DFT results

r²SCAN ΔSCF on r²SCAN+rVV10 geometries run on adsorbate-free Ru (0001) facet, surface Ru atom (bonded to 9 Ru, and to N of the adsorbate; 0.1 Å above the adsorbate-free surface's top heavy atom; one of 2 alike) beside intact adsorbed N2O, adsorbate coverage of 0.99 per nm² (remark: at best metastable, as a reacted form is lower) finished: core-level Ru 3d5/2 binding energy (from the Fermi level, calibrated to one measured line) = 279.82 eV, core-level Ru 3d5/2 binding-energy shift (relative to the substrate's own line) = -0.17 eV, initial-state part of the Ru 3d5/2 shift (relative to the substrate's own line) = -0.08 eV, final-state (screening) part of the Ru 3d5/2 shift (relative to the substrate's own line) = -0.09 eV
RPBE ΔSCF on r²SCAN+rVV10 geometries run on clean RuAl(110) slab, surface Ru atom (bonded to 6 Al and 4 Ru, and to I of the adsorbate; 0.1 Å above the adsorbate-free surface's top heavy atom; one of 2 alike) beside intact adsorbed HI, adsorbate coverage of 1.00 per nm² (remark: its lab check passed, but had no case like this; its calibration, in a metal, may not carry over; at best metastable, as a reacted form is lower) finished: core-level Ru 3d5/2 binding energy (from the Fermi level, calibrated to one measured line) = 278.68 eV